Simulation summary

HSEsol run on titanium diselenide (TiSe2), two-dimensional structure (remark: doubtful: this k-mesh is coarse for a metal) finished: electron work function = 5.29 eV
GGA-PBEsol run on GeSSe, sheet (remark: doubtful) finished: electron work function = 5.83 eV
rev-vdW-DF2 run on ordered NbSe1.5Te0.5, two-dimensional structure, +1% biaxial strain in its plane (remark: doubtful) finished: electron work function = 5.64 eV
DFT-LDA run on GeIn2STe3, sheet finished: electron work function = 5.21 eV
GGA-PBE run on tantalum disulfide (TaS2), two-dimensional structure, +1.6% biaxial strain in its plane finished: electron work function = 5.08 eV
GGA-PBEsol run on cupric oxide (CuO), two-dimensional structure finished: electron work function = 5.03 eV
DFT-LDA run on HfNbS4, sheet, +1% biaxial strain in its plane finished: electron work function = 5.66 eV
GGA-PBE run on tantalum ditelluride (TaTe2), two-dimensional structure, +3% biaxial strain in its plane finished: electron work function = 4.95 eV
GGA-PBE run on GeBiGaTe4, sheet (remark: doubtful) finished: electron work function = 4.92 eV
AM05 run on Nb1 S1 Se1, two-dimensional structure, +3% biaxial strain in its plane finished: electron work function = 5.77 eV
GGA-PBEsol run on ordered Ta0.5Nb0.5SSe, two-dimensional structure finished: electron work function = 5.02 eV
DFT-LDA run on ordered PtSe0.5Te0.5, two-dimensional structure (remark: doubtful) finished: electron work function = 4.65 eV
r²SCAN run on Nb1 S4 W1, two-dimensional structure finished: electron work function = 6.07 eV
GGA-PBE run on NbS2, sheet finished: electron work function = 5.32 eV
HSE run on carbon (C), two-dimensional structure, -1% uniaxial strain in its plane, at right angles to a shortest lattice vector (remark: doubtful) finished: electron work function = 4.27 eV
revPBE run on WMoTe4, sheet, +2% biaxial strain in its plane finished: electron work function = 4.39 eV
r²SCAN run on WMoTe2S2, sheet finished: electron work function = 4.97 eV
DFT-LDA run on antimony (Sb), two-dimensional structure, -1% biaxial strain in its plane finished: electron work function = 4.04 eV
WC run on Hf1 Se1 Te1, two-dimensional structure, +1.5% biaxial strain in its plane finished: electron work function = 4.77 eV
GGA-PBEsol run on Re3 S5 Se1, two-dimensional structure, on the lattice of W3S5Se (remark: doubtful) finished: electron work function = 4.29 eV
GGA-PBE run on Se4 Sn1 V1, two-dimensional structure, +2% uniaxial strain in its plane, at right angles to a shortest lattice vector, other dimensions held finished: electron work function = 5.43 eV
WC run on Se4 V1 W1, two-dimensional structure, on the lattice of MoWSe4 (remark: doubtful) finished: electron work function = 5.45 eV
GGA-PBE run on Se4 Sn1 Ta1, two-dimensional structure finished: electron work function = 5.31 eV
rSCAN run on Mo1 Re1 Se4, two-dimensional structure finished: electron work function = 4.47 eV